Calculated properties

BiCuF$_2$S (Cmcm), Cu$_{Bi}^{0}$, 30 atoms per supercell by DFT-r2SCAN -> theoretical largest gap near E$_F$ 1.475 eV, theoretical energy gap between occupied and unoccupied states 0.401 eV